Calculated properties

According to r2SCAN+D3(BJ), a neutral Al vacancy (site 4 of 4) in GaAl2PSb2 in P1 (24-atom cell, from the pure elements) (remark: doubtful: it includes the strain energy of another functional's geometry) has a formation energy of 3.11 eV.